First-principles data

r2SCAN+rVV10 run on clean (001) surface of silicon with 2×1 periodicity, reaction SiH3CH3(g) → SiH2CH3* + H* (dissociative adsorption; SiH2CH3 goes to the As atom and H to the Si atom) at the two atoms of one dimer (bare Si and bare As), lateral cell area of 2.36 nm² finished: transition-state interatomic distance of the Si–As bond made in the reaction = 2.83 angstrom, transition-state interatomic distance of the H–Si bond made in the reaction = 1.57 angstrom, d(Si–H) at the TS (bond cleaved) = 1.81 angstrom, lower bound on the size of the imaginary frequency along the reaction coordinate at the TS = 175 cm-1
r2SCAN+rVV10 run on clean GaAs(110) surface, reaction SiH4(g) → SiH3* + H* (dissociative adsorption; SiH3 goes to the As atom and H to the Ga atom) at two bonded surface atoms (bare Ga and bare As), lateral cell area of 1.35 nm² finished: transition-state interatomic distance of the Si–As bond made in the reaction = 2.67 angstrom, transition-state interatomic distance of the H–Ga bond made in the reaction = 1.68 angstrom, d(Si–H) at the TS (bond cleaved) = 1.75 angstrom, lower bound on the size of the imaginary frequency along the reaction coordinate at the TS = 232 cm-1